Calculated properties

Q: What does rev-vdW-DF2 give for the dissociation of adsorbed AlCl2I into adsorbed AlCl2 and I on the Al/Ir-terminated IrAl(110) surface?
A: The Al-I distance in the transition state (breaking bond) is 3.17 Å, the magnitude of the transition state's imaginary frequency (rigid slab) is 1 cm-1, the net Bader charge on the adsorbate in the transition state is 0.28 e and the zero-point correction to the forward barrier is 0.00 eV.

Q: What does rev-vdW-DF2 give for the reaction Al(hfac)I* → Al(hfac)* + I* on Al-terminated θ-CuAl2(001) (hfac: hexafluoroacetylacetonate)?
A: The Al-I distance in the transition state (breaking bond) is 3.01 Å, the magnitude of the transition state's imaginary frequency (rigid slab) is 40 cm-1, the net Bader charge on the adsorbate in the transition state is -2.29 e and the zero-point correction to the forward barrier is 0.01 eV.

Q: What does rev-vdW-DF2 give for the surface reaction Al(N(CH3)2)2I(ads) → Al(N(CH3)2)2(ads) + I(ads) on aluminum-terminated γ-TiAl(110)?
A: The Al-I distance in the transition state (breaking bond) is 3.16 Å, the magnitude of the transition state's imaginary frequency (rigid slab) is 16 cm-1, the net Bader charge on the adsorbate in the transition state is -1.30 e and the zero-point correction to the forward barrier is -0.03 eV.

Task: estimate the rev-vdW-DF2 result for cleavage of iodine from surface-bound AlI2, with AlI and I both staying adsorbed, on Al3Ta(110) terminated by aluminum.
Answer: Al-I distance in the transition state (breaking bond) 3.56 Å, magnitude of the transition state's imaginary frequency (rigid slab) 13 cm-1 and zero-point correction to the forward barrier 0.00 eV

Task: estimate the rev-vdW-DF2 result for the loss of one I atom from adsorbed Al(CH3)3I to the Mo(111) surface, leaving Al(CH3)3* and I*.
Answer: Al-I distance in the transition state (breaking bond) 3.31 Å, magnitude of the transition state's imaginary frequency (rigid slab) 44 cm-1, net Bader charge on the adsorbate in the transition state -0.61 e and zero-point correction to the forward barrier 0.00 eV

Q: What does rev-vdW-DF2 give for AlI3* dissociation to AlI2* and I* on the Al/Ni-terminated NiAl(110) surface at a preadsorbed Al coverage of 12.8 nm⁻² (in-plane cell area 0.94 nm²)?
A: The Al-I distance in the transition state (breaking bond) is 3.40 Å, the magnitude of the transition state's imaginary frequency (rigid slab) is 107 cm-1, the net Bader charge on the adsorbate in the transition state is -1.26 e and the zero-point correction to the forward barrier is -0.01 eV.

Q: What does rev-vdW-DF2 give for the dissociation of adsorbed AlCl2I into adsorbed AlCl2 and I on the Al/Sc-terminated Al3Sc(111) surface?
A: The Al-I distance in the transition state (breaking bond) is 3.48 Å, the magnitude of the transition state's imaginary frequency (rigid slab) is 61 cm-1, the net Bader charge on the adsorbate in the transition state is -1.21 e and the zero-point correction to the forward barrier is -0.01 eV.

Q: What does rev-vdW-DF2 give for the loss of one I atom from adsorbed AlH2I to the Cu(111) surface, leaving AlH2* and I*?
A: The Al-I distance in the transition state (breaking bond) is 3.70 Å, the magnitude of the transition state's imaginary frequency (rigid slab) is 42 cm-1, the net Bader charge on the adsorbate in the transition state is 0.35 e and the zero-point correction to the forward barrier is -0.02 eV.